Calculated properties

K3CuF6 (P21/c) / DFT-r2SCAN / volume 16 Å³/atom
RbMnAs (P4/nmm) / DFT-HSE06 / computed band gap 1.7 eV
KMn2ScS4 (P-3m1) / DFT-r2SCAN / gain of the lowest order found, collinear or not, over the try's own 15.0 meV per magnetic atom / gain of a non-collinear order with the crystal held 14.1 meV per magnetic atom / angle between the nearest spins that lie on no one line 120 ° / gain of a non-collinear order over the lowest collinear one 12.8 meV per magnetic atom / gain of a non-coplanar order over the lowest flat or collinear one 0.0 meV per magnetic atom / lead of the lowest order, collinear or not, over parallel spins 134 meV per magnetic atom
BiCdO2Br (Cmcm) / r2SCAN+rVV10 / net magnetic moment 0.0 μB/atom
Fe2AlSi2 (Pcca) / DFT-r2SCAN / formation energy -0.2 eV/atom
Cs3BaBr5 (C2/c) / r2SCAN+rVV10 / net magnetic moment 0.0 μB/atom
Sn2BrF3 (P-3m1) / DFT-HSE06 / formation energy -1.9 eV/atom
NaMnCl3 (R-3) / r2SCAN+U+rVV10 (remark: the magnetic order is undecided) / largest atomic moment 4.49 μB / magnetisation 0.00 T / lead of parallel spins over the best other order 0.0 meV per magnetic atom